Simulation summary

According to DFT-PBEsol, triclinic Cu<sub>5</sub>Ir<sub>4</sub>NiPt<sub>4</sub> [#1] has a density of electronic states g(E) within roughly 0.4 eV on either side of the Fermi level of 1.013 states/eV per atom and an energy relative to the composition-weighted average of Ir<sub>2</sub>Pt<sub>2</sub>Cu<sub>3</sub> and Ir<sub>2</sub>Pt<sub>2</sub>Ni<sub>3</sub> in their C2/m forms of 0.326 meV/atom. According to DFT-HSE06, a neutral Zr-on-Hf antisite in Hf2ZrPd9 [P4/mmm] (24-atom cell) (remark: doubtful: the average over energy may be far from the value at the Fermi level itself, and can even change the other way) has a density of electronic states g(E) within roughly 0.4 eV on either side of the Fermi level of 0.419 states/eV per atom. At the DFT-HSE06 level, Zn on the Mg site in orthorhombic IrMgP [#62] (1 in 8) shows a density of electronic states g(E) within roughly 0.4 eV on either side of the Fermi level of 0.175 states/eV per atom. At the DFT-r2SCAN level, Nb on the W site in rhombohedral ordered ZrW<sub>0.5</sub>Mo<sub>1.5</sub> [#166] (1 in 4) shows a density of electronic states g(E) within roughly 0.4 eV on either side of the Fermi level of 0.588 states/eV per atom. According to rev-vdW-DF2, monoclinic F<sub>6</sub>HgTc [#12] has a density of electronic states g(E) within roughly 0.4 eV on either side of the Fermi level of 0.857 states/eV per atom. At the DFT-r2SCAN level, Fe on the Al site in AlC<sub>3</sub>Nb<sub>4</sub> MAX phase (16.7% Fe) shows a density of electronic states g(E) within roughly 0.4 eV on either side of the Fermi level of 0.281 states/eV per atom, a spin polarisation in the vicinity of the Fermi level of -11.67 %, a net spin magnetization integrated over the cell of 3.21 Bohr magnetons and a maximum spin magnetic moment on a single atom of 3.180 Bohr magnetons. At the AM05 level, the neutral Ga self-interstitial in tetragonal Al<sub>4</sub>GaRhSc [#123] (28-atom cell) (remark: doubtful: a label or description may not fit the structure that was computed) shows a density of electronic states g(E) within roughly 0.4 eV on either side of the Fermi level of 0.373 states/eV per atom. At the DFT-HSE06 level, a neutral Zn-site vacancy in hexagonal HfSc<sub>2</sub>Zn<sub>6</sub> [#191] (27-atom cell) shows a density of electronic states g(E) within roughly 0.4 eV on either side of the Fermi level of 0.533 states/eV per atom. According to r2SCAN+SOC, Ti4C3Bi [P63/mmc] has a density of electronic states g(E) within roughly 0.4 eV on either side of the Fermi level of 0.470 states/eV per atom. According to DFT-HSE06, Hg on the Ga site in tetragonal ordered YZn<sub>2</sub>Ga<sub>0.5</sub>Al<sub>1.5</sub> [#115] (1 in 4) has a density of electronic states g(E) within roughly 0.4 eV on either side of the Fermi level of 0.229 states/eV per atom. At the DFT-HSE06 level, a neutral In-site vacancy (site 1 of 2) in tetragonal In<sub>3</sub>Sn [#123] (32-atom cell) (remark: doubtful) shows a density of electronic states g(E) within roughly 0.4 eV on either side of the Fermi level of 0.440 states/eV per atom. According to DFT (LDA), a neutral Sc-site vacancy (site 3 of 3) in orthorhombic BiSc<sub>5</sub>Se<sub>4</sub> [#71] (30-atom cell) has a density of electronic states g(E) within roughly 0.4 eV on either side of the Fermi level of 0.552 states/eV per atom. At the DFT-PBEsol level, Mo substituting for W in ScWCr4 [F-43m] (12.5% Mo) shows a density of electronic states g(E) within roughly 0.4 eV on either side of the Fermi level of 0.730 states/eV per atom. According to DFT-r2SCAN, Bi on the Sn site in cubic IrSn<sub>2</sub> [#225] (1 in 16) has a density of electronic states g(E) within roughly 0.4 eV on either side of the Fermi level of 0.409 states/eV per atom. According to vdW-DF-C09, trigonal AlCo<sub>2</sub>Si<sub>2</sub> [#164] has a density of electronic states g(E) within roughly 0.4 eV on either side of the Fermi level of 0.334 states/eV per atom. According to r2SCAN+SOC, a neutral Hf-site vacancy (next to 12 Al and 4 Hf) in rhombohedral Al<sub>8</sub>Hf<sub>3</sub>Nb [#160] (48-atom cell) has a density of electronic states g(E) within roughly 0.4 eV on either side of the Fermi level of 0.396 states/eV per atom. At the optB88-vdW level, orthorhombic Mo<sub>2</sub>Se<sub>8</sub>TiW [#25] shows a density of electronic states g(E) within roughly 0.4 eV on either side of the Fermi level of 0.368 states/eV per atom. At the DFT-r2SCAN level, Ag on the Sc site in trigonal CSc<sub>2</sub> [#164] (12.5% Ag) shows a density of electronic states g(E) within roughly 0.4 eV on either side of the Fermi level of 0.434 states/eV per atom. At the DFT-r2SCAN level, tetragonal As<sub>2</sub>ScY<sub>2</sub> [#127] shows a density of electronic states g(E) within roughly 0.4 eV on either side of the Fermi level of 0.682 states/eV per atom. According to DFT-PBEsol, trigonal Ga<sub>2</sub>Ir<sub>2</sub>LaSr [#164] has a density of electronic states g(E) within roughly 0.4 eV on either side of the Fermi level of 0.566 states/eV per atom. At the WC level, cubic Al<sub>6</sub>LaMn<sub>2</sub>Y [#225] shows a density of electronic states g(E) within roughly 0.4 eV on either side of the Fermi level of 0.386 states/eV per atom and an energy relative to the composition-weighted average of LaMnAl<sub>3</sub> and YMnAl<sub>3</sub> in their Pm-3m forms of 2.722 meV/atom. According to r2SCAN+D3(BJ)-ATM, a neutral O-site vacancy (next to 1 Hf and 1 Mo) in trigonal Ba<sub>3</sub>Hf<sub>2</sub>MoO<sub>9</sub> [#164] (30-atom cell) has a density of electronic states g(E) within roughly 0.4 eV on either side of the Fermi level of 0.132 states/eV per atom, a spin polarisation in the vicinity of the Fermi level of 94.76 %, a net spin magnetization integrated over the cell of 6 Bohr magnetons and a maximum spin magnetic moment on a single atom of 1.658 Bohr magnetons. At the DFT-PBEsol level, a neutral Ag vacancy in CoAgCu5 [I4mm] (35-atom cell) shows a density of electronic states g(E) within roughly 0.4 eV on either side of the Fermi level of 0.576 states/eV per atom, a spin polarisation in the vicinity of the Fermi level of -49.55 %, a net spin magnetization integrated over the cell of 8.345 Bohr magnetons and a maximum spin magnetic moment on a single atom of 1.630 Bohr magnetons. At the DFT-r2SCAN level, B on the C site in rhombohedral AlCMo<sub>2</sub> [#160] (25% B) shows a density of electronic states g(E) within roughly 0.4 eV on either side of the Fermi level of 0.519 states/eV per atom.